[rev-vdW-DF2] reaction CoCp2* → Co(Cp)* + (Cp)* on Co/Si-terminated CoSi(100) precovered with 6.4 Cl per nm², 1.56 nm² cell (remark: DFT didn't follow the whole path): cobalt-carbon distance in the activated complex (bond being broken) = 2.05 Å, transition-state imaginary-mode wavenumber with immobile slab atoms, sign dropped = 229 cm⁻¹, q_ads(TS), net Bader charge = 0.58 e, ZPE correction to the forward barrier = -0.13 eV